Calculated properties

Within PET-OMat-S (machine-learned potential), Ga substituting for Ag in Ag2CO3 (P21/m) (1 in 12) is found to have a substitution energy of -1.05 eV. Within rVV10, As substituting for Se (site 4 of 4) in NbMoS2Se2 (Pm) (1 in 8) is found to have a substitution energy of 1.50 eV. Within PET-OMat-S (machine-learned potential), neutral antisite B on the Co sublattice (BCo) (4-fold site) in Co5B2Si (Fmmm) (32-atom cell, from the pure elements) is found to have a defect formation energy of 0.78 eV. Within DFT-r2SCAN, a neutral Sb vacancy (VSb) (site 1 of 2) in Ga2Al2As3Sb (Cm) (48-atom cell) is found to have a calculated gap between filled and empty levels of 0.000 eV.